DFT results

compound, theory, remark, binding energy of the free neutral atom to the sheet (positive if bound) [eV]
Sb adatom on free-standing monolayer GaSe, r²SCAN+rVV10, not checked against measurements, 0.20